{"compound": "CuCdAlSe3", "space_group": "Cm", "method": "SG4", "cell volume per atom [Å³/atom]": 23.4}
{"compound": "ZrZnInAl", "space_group": "Pmmm", "method": "MS-B86bl", "cell volume per atom [Å³/atom]": 18.3}
{"compound": "Y₄PdCu₂Zn", "space_group": "R3̄m", "method": "DFT-PBEsol", "remark": "without LO-TO splitting", "top zone-centre optical mode [cm^-1]": 167}
{"compound": "β-tridymite silica", "space_group": "P6₃/mmc", "method": "LMBJ", "electron effective mass [m_e]": 0.60, "experiment": "SiO2 (amorphous): electron mass 0.5 m_e (film, tunnelling effective mass, thermally grown thin oxide, Fowler-Nordheim tunnelling)"}
{"compound": "SrAl₆", "space_group": "P4/mmm", "system": "on the lattice of SrGa6", "method": "rMS-RPBEl", "average DOS within approximately ±0.2 eV of the Fermi level [states/eV per atom]": 0.312}
{"compound": "ordered GeS₀.₂₅Se₀.₂₅Te₀.₅", "space_group": "Fmm2", "method": "revTPSS", "average DOS within approximately ±0.2 eV of the Fermi level [states/eV per atom]": 0.015}
{"compound": "La₂AsSe", "space_group": "Fmmm", "method": "HISS", "remark": "doubtful: it includes the strain energy of another functional's geometry", "energy relative to the Pmmn ordering [meV atom⁻¹]": -2.315}
{"compound": "Sr₃PtAl₂InSi₂", "space_group": "Amm2", "method": "DFT-r2SCAN", "density [g/cm³]": 5.422, "average nearest-neighbor distance [angstrom]": 2.890, "lattice constant a [angstrom]": 4.563, "unit cell dimension b [angstrom]": 12.40, "unit-cell parameter c [angstrom]": 7.390, "mean bond length between the Si site and its 9 nearest neighbours [angstrom]": 3.059}
{"compound": "Mo₂AlN", "space_group": "P6₃/mmc", "system": "+2% biaxial strain in the (11-20) plane, other dimensions held", "method": "DFT-r2SCAN", "average DOS within approximately ±0.2 eV of the Fermi level [states/eV per atom]": 0.626, "total energy per atom referenced to zero strain [meV atom⁻¹]": 15.85, "half-trace of the in-plane stress tensor (compression negative) [GPa]": 9.863}
{"compound": "iron indium sulfide", "space_group": "I4̄", "method": "vdW-DF2", "remark": "doubtful: it includes the strain energy of another functional's geometry", "ΔH_f [eV per atom]": -0.65}
{"compound": "GeF4", "space_group": "C2/c", "system": "+3% biaxial strain in the (010) plane", "method": "DD-r2SCANH", "calculated bandgap energy [eV]": 13.27}
{"compound": "cubic BaTiO3", "space_group": "Pm-3m", "method": "DFT-HSE06", "calculated smallest direct gap [eV]": 3.267, "experiment": "band gap 3.41 eV (thermal gap from high-temperature equilibrium conductivity (above 600 C), conductivity minimum vs PO2)"}
{"compound": "Pt₆Ga₈Si", "space_group": "R3̄", "method": "DFT-r2SCAN", "cell volume per atom [Å³/atom]": 16.2}
{"compound": "Pu2InGa", "space_group": "P4/mmm", "method": "DFT-PBEsol", "bulk modulus B [GPa]": 68}
{"compound": "Rh2Al3In3", "space_group": "Pmc21", "system": "at 4 GPa", "method": "DFT-r2SCAN", "lattice constant a [angstrom]": 7.905, "unit cell dimension b [angstrom]": 5.115, "unit-cell parameter c [angstrom]": 6.996, "density [g/cm³]": 7.410, "average nearest-neighbor distance [angstrom]": 2.576, "minimum first-shell distance around In [angstrom]": 2.681}
{"compound": "PbMgLa2O5", "space_group": "Immm", "method": "MACE-MPA-0 (machine-learned potential)", "ΔH_f [eV per atom]": -2.75}